Computed values

harmonic transition-state theory on RPBE//rev-vdW-DF2 run on the reaction BHOC(CH3)(CHC(CH3)(O))* → acac* + BH* on Rh(211), acac: acetylacetonate (remark: further bonds break past the saddle) finished: base-10 logarithm of the per-site reverse rate constant in s⁻¹ at 300 °C and unit coverages = 3.8
r²SCAN+rVV10 run on Y/Ta co-doped orthorhombic Pbcn Hf0.5Zr0.5O2 with 3.12% Y and 3.12% Ta on the cation sites, zero stress, one Hf15Zr15YTaO64 special quasirandom structure (SQS) finished: average Bader charge per Y atom = 2.27 e, average Bader charge per Hf atom = 2.74 e, average Bader charge per Zr atom = 2.70 e, average Bader charge per Ta atom = 3.05 e, average Bader charge per O atom = -1.36 e
RPBE//rev-vdW-DF2 run on bond scission of adsorbed CH3CH2CH3 that gives CH3CH2CH2* and H* on ruthenium (10-11) (remark: not checked against measurements) finished: reaction energy at infinite separation of the adsorbed species = -0.07 eV
detailed balance with unit sticking on rev-vdW-DF2 run on SiF2I2 adsorbed on Si-terminated Mo5Si3(110) (remark: this method missed its lab check on binding energies) finished: log10(kd/s⁻¹) for desorption at 200 °C = 11.4, log10(kd/s⁻¹) for desorption at 300 °C = 12.2, log10(kd/s⁻¹) for desorption at 400 °C = 12.8
r²SCAN+rVV10 run on Sn adatom on free-standing single-layer 1H-MoS2 containing three empty S columns about one ring, initial adsorption site, periodic layer of 75 atoms per supercell finished: HOMO energy relative to the vacuum level on the atom's side = -5.85 eV, lowest unoccupied level relative to vacuum on the atom side = -4.91 eV
LDA on rescaled PBEsol geometries run on Ta (tantalum) (space group Im-3m), (3 3 -2) face, off-cut from (110), not reconstructed (remark: not checked against measurements) finished: surface formation energy = 3.0 J/m²
rev-vdW-DF2//r²SCAN+rVV10 run on (0001)-oriented β-Si3N4 covered by NH2 and NH species at respective areal densities of 6.0 and 6.0 per nm², etch step (*N)2(*NH)Si(OH) + HF(g) + H2O(g) → (*N)2SiF(OH)···*NH2 + H2O(g) (HF adding across the Si-N back bond (to *NH), with H2O as the proton's relay), in-plane cell area of 1.50 nm² (remark: r2SCAN+rVV10 missed its lab check on barriers) finished: energy barrier from the adsorbed reactants to the transition state = 1.24 eV, TS energy relative to isolated reactants = 0.01 eV, back-reaction barrier from an intermediate = 0.71 eV
transition-state theory on rev-vdW-DF2//r²SCAN+rVV10 run on a-Al2O3 slab with 7.2 surface OH per nm², reaction O-H* + AlMe3 → O-AlMe2* + CH4 (AlMe3 = trimethylaluminium) at a full inhibitor layer of aniline (bound by aniline + OH* → C6H6N* + H2O; 4.5 per nm²), less one molecule per cell,, 10 Pa gas pressure, 1.11 nm² cell (remark: not checked against measurements; one patch of a glass that a learned potential made; the slab has a lower form; with estimated vibrations) finished: decadic logarithm of the rate coefficient in s⁻¹ for reaction out of the adsorbed state at 250 °C = 0.7